Computed values

DFT (PBEsol) predicts that C (carbon) [C2/m] (under uniaxial strain of +1% in the [100] direction, other dimensions fixed) has an electron effective mass of 0.45 m_e. Experimentally, unstrained C (diamond, Fd-3m) has an electron mass of 0.386 m_e (single crystal, conductivity, time-resolved cyclotron resonance).
r2SCAN meta-GGA predicts that CdBH$_{5}$ [C2/c] ((001) in-plane biaxial strain of -0.5%) has an electron effective mass of 0.59 m_e.
DFT (PBEsol) gives BaSi$_{7}$P$_{10}$ [P1] ((001) in-plane biaxial strain of -1.6%) (remark: doubtful) an electron effective mass of 0.31 m_e.
TASK predicts that La$_{6}$SiC$_{2}$I$_{6}$ [C2/m] (remark: doubtful) has an electron effective mass of 0.75 m_e.
DFT (PBEsol) predicts that Pb4GaTaO8 [Cmmm] has an electron effective mass of 0.33 m_e.
DFT (PBEsol) gives Pb$_{5}$BeS$_{3}$Se$_{3}$ [P3m1] an electron effective mass of 0.46 m_e.
DFT-LDA predicts that LiHf$_{2}$N$_{3}$ [P$\bar{3}$m1] has an electron effective mass of 0.58 m_e.
r2SCAN meta-GGA predicts that Fr3HI2 [P-3m1] has an electron effective mass of 0.44 m_e.
GAM predicts that Zn$_{3}$STe$_{2}$ [P3m1] has an electron effective mass of 0.12 m_e.
HSE06 hybrid DFT predicts that elpasolite Cs$_{2}$NaYbCl$_{6}$ ((001) in-plane biaxial strain of +2.4%) has an electron effective mass of 0.39 m_e.
TASK gives C$_{28}$H$_{26}$Pb$_{2}$ [P$\bar{1}$] an electron effective mass of 2.57 m_e.
TASK gives Ba$_{2}$GaNbO$_{6}$ [P4/mmm] (remark: doubtful) an electron effective mass of 0.47 m_e.